DFT results

Q: What does DFT-PBE give for picotpaulite (TlFe₂S₃)?
A: The formation energy is -0.48 eV per atom.

Q: What does DFT-r2SCAN give for Ba₂SrTaO₆ [I4/m]?
A: The formation energy is -2.99 eV per atom.

Q: What does DFT-r2SCAN give for ordered Mg₀.₂₅Zn₀.₇₅O [Cm]?
A: The formation energy is -1.95 eV per atom.

Q: What does DFT-r2SCAN give for NbCuSiH [P4/nmm]?
A: The formation energy is -0.23 eV per atom.

Q: What does DFT-r2SCAN give for Ag₂TeI₆ [Cc]?
A: The formation energy is -0.20 eV per atom.

Task: estimate the r2SCAN+U result for PbMnCl₆ [R3̄].
Answer: formation energy -1.08 eV per atom

Q: What does DFT-r2SCAN give for cubic perovskite GdAlO₃?
A: The formation energy is -3.51 eV per atom.
Measurements on GdAlO3 (perovskite, Pnma) find a formation enthalpy of -1785 kJ/mol (298 K).

Q: What does DFT-r2SCAN give for 12R-Ba₄Mn₃NbO₁₂?
A: The formation energy is -2.79 eV per atom.

Q: What does DFT-PBE give for LuSI [R-3m]?
A: The formation energy is -1.70 eV per atom.

Task: estimate the DFT-PBE result for SrCo₃Ru₃As₄ [P6̄m2].
Answer: formation energy -0.34 eV per atom

Q: What does DFT-r2SCAN give for ordered Ba₀.₅Sr₀.₅F₂ [Pmn2₁]?
A: The formation energy is -4.17 eV per atom.

Q: What does DFT-r2SCAN give for SrSiTeO₆ [P3̄1c]?
A: The formation energy is -2.31 eV per atom.